[HSE06+BSE] elemental nitrogen (space group Immm, orthorhombic), at 3 GPa: binding energy of the lowest direct exciton = 4.835 eV, energy of the lowest bright exciton = 7.338 eV, refractive index at 589 nm with excitons = 1.544; vs experiment: N2 (solid) at ambient pressure: refractive index 1.22 (at 488 nm, 60 K)
[HSE06+BSE] KSr2O6I (space group R-3): binding energy of the lowest direct exciton = 1.775 eV, refractive index at 589 nm with excitons = 1.879
[HSE06+BSE] Zr2SrBaO6 (space group Imm2, orthorhombic): binding energy of the lowest direct exciton = 0.513 eV, refractive index at 589 nm with excitons = 2.213
[G0W0+BSE] ordered Sc0.5Al0.5N (space group P3m1, trigonal), at 7.5 GPa: binding energy of the lowest direct exciton = 0.396 eV, energy of the lowest bright exciton = 4.595 eV, refractive index at 589 nm with excitons = 2.343
[HSE06+BSE] TlSrO6I (space group P312, trigonal): binding energy of the lowest direct exciton = 0.751 eV
[G0W0+BSE] SiZr2TiO8 (space group Cmm2, orthorhombic): binding energy of the lowest direct exciton = 0.802 eV, refractive index at 589 nm with excitons = 2.179
[HSE06+BSE] CuLaO2 (space group P63/mmc, hexagonal), (0001) in-plane biaxial strain of -0.5% (remark: doubtful): binding energy of the lowest direct exciton = 0.766 eV, energy of the lowest bright exciton = 3.386 eV, refractive index at 589 nm with excitons = 2.293
[HSE06+BSE] ordered K1.5Na0.5S (space group P-4m2, tetragonal): binding energy of the lowest direct exciton = 0.684 eV, energy of the lowest bright exciton = 2.653 eV, refractive index at 589 nm with excitons = 2.253